compound & system & method & mean length of the stretching bonds [Å] \\
\hline
α-cristobalite SiO2(101) with 4.9 single silanols per nm² & band of the O-H stretch of weakly hydrogen-bonded OH bonded to Si (the higher in wavenumber of 2 such; 2 modes per cell) at the reacting site before the step O-H* + Mo(NtBu)2(NMe2)2 → O-Mo(NtBu)2(NMe2)* + HNMe2, 1.6 nm² cell & rev-vdW-DF2 & 0.976 \\